First-principles data

Within PBE+D3(BJ), S on the Se site (site 2 of 3) in Ga₄TeSe₃ [P3m1, trigonal] (1 in 12) is found to have a calculated gap between filled and empty levels of 0.583 eV.
Neutral Sn on the Pt site in PtSnS₂Se₂ [P3m1, trigonal] (24-atom cell) was studied in PW91, where its calculated gap between filled and empty levels equals 0.161 eV.
Within r2SCAN+D3(BJ), P substituting for S (site 3 of 3) in Hf2S3Se [P3m1] (1 in 12) is found to have a calculated gap between filled and empty levels of 0.000 eV.
In on the Pb site (site 2 of 2) in SnPb₄Te₅ [R3̄m, rhombohedral] (25% In) was studied in r²SCAN, where its calculated gap between filled and empty levels equals 0.000 eV.